AlSb (F-43m), cleavage on the (100) plane, cut between atomic planes 1.54 Å apart, with Al outermost on one side and Sb on the other | r²SCAN (remark: on a k-mesh that may miss the band edges) | calculated energy gap E_g with the separation across the cleavage plane rigidly increased by 1.4 Å: 0.00 eV | calculated energy gap E_g with the separation across the cleavage plane rigidly increased by 1.9 Å: 0.00 eV | calculated energy gap E_g with the separation across the cleavage plane rigidly increased by 2.6 Å: 0.00 eV | calculated energy gap E_g with the separation across the cleavage plane rigidly increased by 3.6 Å: 0.00 eV
P-4m2 phase of InAlP₂ in which magnesium substitutes for 12.5% of the indium atoms (1.4×10²¹ dopants per cm³), ordered alloy, periodically repeated neutral dopants, lattice constants fixed at the undoped r2SCAN values, no SOC | r²SCAN (remark: not checked against measurements) | valence band maximum relative to the Fermi level: 0.260 eV | distance of the Fermi level below the bottom of the conduction band: 2.230 eV
Zn-O bond cleavage in Zn(OH)(H₂O)₂-OZn(OH)(H₂O)₂ (a cluster model for In, Ga, Zn or Sn oxides such as IGZO or ITO) by HF₂⁻ in aqueous solution, 3 added explicit waters, c(etchant) = 1 mol/L, via initial addition of the new group to the metal | ωB97M-V/SMD//B3LYP-D4 (remark: this method missed its lab check; includes the metal's uptake of water; the metal may hold too few waters; forms with a further bridge, which can be much lower, were left out) | electronic energy of INT1 (scissile bond intact, new group other than water bound to the metal) relative to the isolated reactants: -126.1 kJ mol⁻¹ | electronic energy of TS2 (Zn–F bond formation) relative to separated reactants: -97.6 kJ mol⁻¹ | electronic energy ΔE of intermediate 2 measured from the isolated reactants, with the bond retained and a new non-aqua ligand on the metal: -118.9 kJ mol⁻¹ | electronic energy of the third transition state relative to the separated reactants (Zn-O forms and Zn-O breaks): -79.7 kJ/mol
rhombohedral indium gallium zinc oxide (#160), Ta_Zn, modeled as ordered, net charge +3 per defect, ignoring phonon scattering by free carriers, mean over all directions | HSE06 (partly with r2SCAN force constants) + T-matrix and Boltzmann transport (remark: the same calculation in r2SCAN missed its lab check on dopants that give free carriers; the defect's scattering is probably a little low; the real, disordered material conducts heat much less well) | concentration of defects at which the phonon thermal conductivity at room temperature falls by 50%: 3.1e+20 per cm³
cubic gold (#225), interstitial helium at an intrinsic stacking fault on the (111) plane, referenced to its energetically preferred bulk position | RPBE on rescaled r2SCAN geometries (VASP) (remark: not checked against measurements) | site energy ΔE for 4-fold Au coordination, 0.3 Å from the central plane of the planar defect: -0.161 eV
normal spinel magnesium aluminum oxide, Ta_Mg, at the chemical-potential limit giving the lowest formation energy, Δμ(Ta) = 0 eV, Δμ(Mg) = -1.84 eV (elemental references) | r2SCAN with HSE06 band edges (remark: an unsure finite-size correction; not checked against measurements) | formation energy at the VBM for charge state +3: -9.27 eV | defect formation energy at mid-gap: 1.50 eV
CH₂CH(CH)O on Rh(100) | rev-vdW-DF2 (remark: this method missed its lab check) | formation energy taking CH₄(g), H₂O(g) and H₂(g) as reference states: 3.00 eV
ZrSSe (S/Zr/Se, bottom to top) atop monolayer ZrSe₂, AbC AcB stacking, bottom-up stacking notation, uppercase anions, strained into a commensurate 1×1 cell | HSE06-D3(BJ) on r2SCAN+rVV10 geometries (remark: not checked against measurements) | electrostatic potential step Δφ across the slab (vacuum above minus below): -45.9 mV
H₂O₂ adsorbed on amorphous HfO₂ (F: 6.7 nm⁻²), intact molecule, surface coverage 0.84 nm^-2 | ωB97M-V//r2SCAN+rVV10 (remark: not checked against measurements; one small patch, and a learned potential made the glass; the surface is metastable, as it has a lower form; a bond of the surface opens) | adsorbate binding energy E_b (more negative = stronger binding): -1.24 eV
am-Ga₂O₃, O atom (bonded to 3 Ga; 2.78 Å from the defect) at an O vacancy holding two H (charge +2; as one H on metal and a hydroxyl; the missing O was bonded to 3 Ga; nearest metals Ga at 1.9 Å, Ga at 2.3 Å, Ga at 2.5 Å, Ga at 2.7 Å and Ga at 2.9 Å) | r²SCAN (remark: such values missed their lab check; a learned potential made the glass) | NQCC C_Q for ¹⁷O: 3.68 MHz | EFG tensor asymmetry: 0.24
GeSe in non-crystalline form, reaction Ge-Se + HCl → Ge-Cl + H-Se of one molecule with one Ge-Se bond, at one 2.41 Å bond picked for a low transition state, with the attacked Ge bonded to 1 Se and 3 Ge, and the leaving Se to 2 Ge at an angle of 113° to the bond, at the transition state | r2SCAN+rVV10 (remark: a learned potential made the glass; the attacked bond doesn't fully break) | imaginary frequency ω_i of the unstable mode in an otherwise rigid glass: 193 cm^-1 | Ge–Se distance (attacked atom to leaving atom): 2.55 Å | d(Ge–Cl) between the attacked atom and the Cl from the molecule: 2.69 Å | Cl–H distance (Cl from the molecule, H the transferred atom): 2.05 Å | internuclear distance r from the migrating H to the leaving-group Se: 1.53 Å
O vacancy plus N close to the interface between Al₂SiO₅ and the (0001) face of GaN, 0.8 Å from the Ga-face GaN (0001) interface (interface 1) into the amorphous Al₂SiO₅ | HSE (remark: one site in one model; a lower structure may be missing; not checked against measurements) | defect passivation energy with a reservoir of N₂ molecules and a mid-gap Fermi level in GaN (negative for an exothermic reaction): 1.85 eV | passivation energy using NH₃, liberating 3/2 H₂, negative when exothermic, with E_F at gap centre of GaN: 2.96 eV